DFT results

Crystal; Case; Theory; Remark; (+4/+2) charge transition level above the VBM of 4H-SiC [eV]; ε(+4/+2) relative to the conduction band minimum of 4H-SiC, measured downward [eV]; +4/+2 trap level above the valence band edge of amorphous SiO2 [eV]; E_CBM(a-SiO2) − ε(+4/+2) [eV]
Si on C's site near the interface of nitrided SiO2 on the polar faces of 4H-SiC; 0.7 Å into the 4H-SiC from interface 1, the Si face, (0001), of 4H-SiC against nitrided SiO2, at a site bonded to 4 Si; HSE; "one site in one model; one charge is only metastable; includes a wider rearrangement of the stack; its rebonding leaves an atom further out short of a bond; not converged with the cell's size; this method missed its lab check"; -0.12; 3.25; 2.44; 5.04